First-principles data

## aluminum arsenide, (001)-plane biaxial strain: -3%, cell clamped out of plane
GGA-PBE results
mean distance to the closest neighbouring atom: 2.433 Å
shortest Al nearest-neighbour distance: 2.433 Å
longest Al bond length in the first coordination shell: 2.433 Å

## trigonal GeSi (P-3m1, #164), (0001)-plane biaxial strain: +4.5%, cell clamped out of plane
GGA-PBE results
mean distance to the closest neighbouring atom: 2.474 Å
shortest Si nearest-neighbour distance: 2.467 Å
longest Si bond length in the first coordination shell: 2.512 Å

## Pt7Ge2Si2 (P3m1), on the lattice of Co7Ge2Si2
LDA results
mean distance to the closest neighbouring atom: 2.311 Å
d_avg (Pt site to first-shell neighbours): 2.496 Å

## Fe4CoMn2Ni (R3m), on the lattice of Fe4CoPt2Ni
LDA results
mean distance to the closest neighbouring atom: 2.466 Å
average distance from the Mn site to its 14 nearest neighbors: 2.658 Å